| Formula | Space group | Case | Functional | Remark | Valence band maximum below the vacuum level [eV] |
|---|---|---|---|---|---|
| orthorhombic DyFeO3(100) surface | - | terminated by 2 O over Dy, from the bulk band edges | hybrid DFT (HSE06) | 4f levels left out | 6.88 |
| Sc3SbO7 | C2221 | (001) surface, ending in 2 O over ScSb, from the bulk band edges | hybrid DFT (HSE06) | - | 7.38 |
| HgCd3Te4(100) surface | P-4m2 | terminated by Cd2Te2 over HgCdTe2, from the bulk band edges | r2SCAN+rVV10 | - | 5.36 |
| scheelite-type LiBiF4(101) surface | - | terminated by F over Li, from the bulk band edges | DFT (r2SCAN) | - | 7.85 |
| YAg(CO3)2(001) surface | C2/c | terminated by O over O and CO, from the bulk band edges | DFT (r2SCAN) | - | 7.12 |
| SnGe2Si(110) surface | I-42d | terminated by Ge over SnSi, from the bulk band edges | DFT (r2SCAN) | - | 4.70 |
| Li2(BH4)(NH2) | R-3 | (11-20) surface, ending in H over 2 H and Li, from the bulk band edges | DFT (r2SCAN) | - | 5.89 |
| Sr4ZrTi3O12(100) surface | P4/mmm | terminated by Sr4O4 over ZrTi3O8, from the bulk band edges | hybrid DFT (HSE06) | - | 4.70 |
| CsPbPSe4(010) surface | Pnma | terminated by half a layer of Se over CsPbPSe2, from the bulk band edges | r2SCAN+rVV10 | - | 5.34 |
| Ba4Hf3O10(001) surface | I4/mmm | terminated by O over Ba, from the bulk band edges | hybrid DFT (HSE06) | - | 4.68 |
| AuI(100) surface | P42/ncm | terminated by half a layer of Au over I, from the bulk band edges | hybrid DFT (HSE06) | - | 5.75 |
| HfSe3 | P21/m | (001) surface, ending in 2 Se over Hf, from the bulk band edges | hybrid DFT (HSE06) | - | 5.77 |
| BiGeTe3(10-12) surface | P-31m | terminated by Te over BiGe, Te, Te and Te, from the bulk band edges | hybrid DFT (HSE06) | - | 5.02 |
| K2NiF4-type Ca2SiO4 | I4/mmm | (001) surface, ending in O over Ca, from the bulk band edges | DFT (r2SCAN) | - | 4.07 |
| triclinic ZnMoO4(010) surface | - | terminated by O over 2 O and Mo, from the bulk band edges | hybrid DFT (HSE06) | - | 9.70 |
| CdAlSbS(11-20) surface | R3m | terminated by CdAlSbS over CdAlSbS, from the bulk band edges | r2SCAN+rVV10 | - | 5.10 |
| In3AlP4(110) surface | P-43m | terminated by InAlP2 over P, from the bulk band edges | hybrid DFT (HSE06) | - | 5.85 |
| Zn4MnS5 | Cm | (510) surface, ending in Zn4MnS5 over Zn4MnS5, from the bulk band edges | DFT (r2SCAN) | - | 6.09 |
| Ag2SnSe2S(100) surface | Cmc21 | terminated by Se over Ag, from the bulk band edges | r2SCAN+rVV10 | - | 5.50 |
| distorted infinite-layer CaFeO2(101) surface | - | terminated by O over Fe, from the bulk band edges | r2SCAN+U | - | 4.80 |
| InSbS | C2/m | (40-1) surface, ending in Sb over In, from the bulk band edges | r2SCAN+rVV10 | - | 5.22 |
| Hg2ZnTe3(010) surface | Cc | terminated by Te over HgZnTe, from the bulk band edges | hybrid DFT (HSE06) | - | 5.31 |
| Tl6TeO6(11-20) surface | R-3 | terminated by Tl over O, from the bulk band edges | hybrid DFT (HSE06) | - | 5.06 |
| Ag3InGa2Se6(103) surface | I-4 | terminated by 3 Se over In2Ga, from the bulk band edges | r2SCAN+rVV10 | - | 5.68 |